| compound | case | theory | Co-C distance to the leaving ligand in the reactant [Å] | total Wiberg-Mayer bond order to the leaving ligand | relaxed force constant of the bond that breaks [N/m] | Bader charge on the leaving ligand in the reactant [e] | electronic dissociation energy to unrelaxed fragments [kJ/mol] |
|---|---|---|---|---|---|---|---|
| gas-phase reaction CoCp(CO)2 → CoCp(CO) + CO | - | PBE0-D3(BJ) | 1.723 | 0.96 | 355 | -0.19 | 166 |
| gas-phase reaction CoCp(CO)(CNMe) → CoCp(CO) + CNMe | CNMe: methyl isocyanide | PBE0-D3(BJ) | 1.763 | 0.83 | 307 | -0.05 | 161 |
| the gas-phase reaction Co(C2Me2)(CO)2(NO) → Co(C2Me2)(CO)(NO) + CO | C2Me2: 2-butyne | PBE0-D3(BJ) | 1.782 | 0.74 | 245 | -0.18 | 174 |
| gas-phase reaction Co(CO)2(NO)(CNMe) → Co(CO)2(NO) + CNMe | CNMe: methyl isocyanide | PBE0-D3(BJ) | 1.855 | 0.52 | 191 | 0.01 | 179 |
| gas-phase reaction Co(CO)2(NO)(NCMe) → Co(CO)(NO)(NCMe) + CO | NCMe: acetonitrile | PBE0-D3(BJ) | 1.802 | 0.73 | 228 | -0.19 | 164 |